Simulation summary

[DFT (r2SCAN)] LiYCu2P2 in P-3m1, r2SCAN structure: ρ₀λ product along a (constant mean free path approximation) = 94.6 ×10⁻¹⁶ Ω m², ρλ along the c axis at constant λ = 83.9 ×10⁻¹⁶ Ω m², ratio λ/⟨σ⟩ of mean free path to direction-averaged conductivity (constant λ) = 90.7 ×10⁻¹⁶ Ω m²
[r2SCAN with spin–orbit coupling] SnMo6S8 in R-3, #148, r2SCAN-relaxed structure: ρ₀λ product along a (constant mean free path approximation) = 36.7 ×10⁻¹⁶ Ω m², ρλ along the c axis at constant λ = 27.9 ×10⁻¹⁶ Ω m², ratio λ/⟨σ⟩ of mean free path to direction-averaged conductivity (constant λ) = 33.2 ×10⁻¹⁶ Ω m²
[DFT (PBEsol)] Pd5CdP in P4/mmm, r2SCAN structure: ρ₀λ product along a (constant mean free path approximation) = 17.3 ×10⁻¹⁶ Ω m², ρλ along the c axis at constant λ = 12.5 ×10⁻¹⁶ Ω m², ratio λ/⟨σ⟩ of mean free path to direction-averaged conductivity (constant λ) = 15.4 ×10⁻¹⁶ Ω m²
[r2SCAN with spin–orbit coupling] Sr2Pt2In in C2/c, #15, r2SCAN-relaxed structure, b < c < a: ratio λ/⟨σ⟩ of mean free path to direction-averaged conductivity (constant λ) = 45.6 ×10⁻¹⁶ Ω m²
[hybrid DFT (HSE06)] Sc3Ni4Si4 in Immm, #71, structure optimized with r2SCAN, axes chosen so that c > b > a: ρ₀λ product along a (constant mean free path approximation) = 19.4 ×10⁻¹⁶ Ω m², product of bulk resistivity and electron mean free path for current along b, with constant mean free path = 39.6 ×10⁻¹⁶ Ω m², ρλ along the c axis at constant λ = 29.9 ×10⁻¹⁶ Ω m², ratio λ/⟨σ⟩ of mean free path to direction-averaged conductivity (constant λ) = 27.2 ×10⁻¹⁶ Ω m²
[r2SCAN with spin–orbit coupling] Hf2Pd2In in P4/mbm, #127 (remark: not checked against measurements; the lattice has imaginary phonons at 295 K in one or more functionals): ρ₀λ product along a (constant mean free path approximation) = 34.9 ×10⁻¹⁶ Ω m², ρλ along the c axis at constant λ = 8.17 ×10⁻¹⁶ Ω m², directionally averaged resistivity–mean free path product, constant-λ approximation = 16.7 ×10⁻¹⁶ Ω m²
[TASK] LuSi in Cmcm (remark: not checked against measurements): ρ₀λ product along a (constant mean free path approximation) = 50.1 ×10⁻¹⁶ Ω m², product of bulk resistivity and electron mean free path for current along b, with constant mean free path = 32.9 ×10⁻¹⁶ Ω m², ρλ along the c axis at constant λ = 7.50 ×10⁻¹⁶ Ω m², directionally averaged resistivity–mean free path product, constant-λ approximation = 16.3 ×10⁻¹⁶ Ω m²
[hybrid DFT (HSE06)] Au2Be in I4/mmm, #139, r2SCAN-relaxed structure: ρ₀λ product along a (constant mean free path approximation) = 8.60 ×10⁻¹⁶ Ω m², ρλ along the c axis at constant λ = 8.66 ×10⁻¹⁶ Ω m², ratio λ/⟨σ⟩ of mean free path to direction-averaged conductivity (constant λ) = 8.62 ×10⁻¹⁶ Ω m²
[LAK] ZrCuSiAs in P4/nmm, #129, r2SCAN-relaxed structure: ρ₀λ product along a (constant mean free path approximation) = 25.0 ×10⁻¹⁶ Ω m², ρλ along the c axis at constant λ = 64.9 ×10⁻¹⁶ Ω m², ratio λ/⟨σ⟩ of mean free path to direction-averaged conductivity (constant λ) = 31.5 ×10⁻¹⁶ Ω m²
[DFT (PBEsol)] Pt8In2As in P4/mmm, #123, r2SCAN-relaxed structure: ρ₀λ product along a (constant mean free path approximation) = 20.4 ×10⁻¹⁶ Ω m², ρλ along the c axis at constant λ = 23.2 ×10⁻¹⁶ Ω m², ratio λ/⟨σ⟩ of mean free path to direction-averaged conductivity (constant λ) = 21.3 ×10⁻¹⁶ Ω m²
[DFT (r2SCAN)] rock-salt scandium monoselenide in Fm-3m, #225, r2SCAN-relaxed structure (remark: the lattice has imaginary phonons at 295 K in one or more functionals): ρ₀λ product (constant mean free path approximation) = 9.57 ×10⁻¹⁶ Ω m²
[r2SCAN with spin–orbit coupling] LaRh in Cmcm, #63, structure optimized with r2SCAN, axes chosen so that b > c > a: ρ₀λ product along a (constant mean free path approximation) = 31.2 ×10⁻¹⁶ Ω m², product of bulk resistivity and electron mean free path for current along b, with constant mean free path = 41.6 ×10⁻¹⁶ Ω m², ρλ along the c axis at constant λ = 22.9 ×10⁻¹⁶ Ω m², ratio λ/⟨σ⟩ of mean free path to direction-averaged conductivity (constant λ) = 30.1 ×10⁻¹⁶ Ω m²